r2SCAN gives trigonal Ge3C (P3m1, trigonal) (-2.4% equibiaxial strain in (10-10), other strain components zero) (remark: doubtful) an orientationally averaged ρλ figure of merit of 47.10 10⁻¹⁶ Ω m².

PBEsol predicts that HfPt2 (I4/mmm) has an orientationally averaged ρλ figure of merit of 12.18 10⁻¹⁶ Ω m², an in-plane ρ0 × λ (⊥ c) of 11.60 10⁻¹⁶ Ω m², an out-of-plane (c-axis) ρλ product of 13.56 10⁻¹⁶ Ω m² and a Voigt-Reuss-Hill Poisson ratio ν_VRH of 0.401.

PBEsol gives rhombohedral BaRh2Si (R-3m, rhombohedral) an orientationally averaged ρλ figure of merit of 17.88 10⁻¹⁶ Ω m², an in-plane ρ0 × λ (⊥ c) of 16.73 10⁻¹⁶ Ω m², an out-of-plane (c-axis) ρλ product of 20.76 10⁻¹⁶ Ω m², a Voigt-Reuss-Hill Poisson ratio ν_VRH of 0.345, a polycrystalline longitudinal sound velocity of 3.740 km s⁻¹ and a polycrystalline shear wave velocity of 1.818 km s⁻¹.

PBEsol gives rhombohedral Sc2PO (R-3m, rhombohedral) an orientationally averaged ρλ figure of merit of 13.12 10⁻¹⁶ Ω m², an in-plane ρ0 × λ (⊥ c) of 14.27 10⁻¹⁶ Ω m², an out-of-plane (c-axis) ρλ product of 11.28 10⁻¹⁶ Ω m², a Voigt-Reuss-Hill Poisson ratio ν_VRH of 0.253, a polycrystalline longitudinal sound velocity of 7.702 km s⁻¹ and a polycrystalline shear wave velocity of 4.431 km s⁻¹.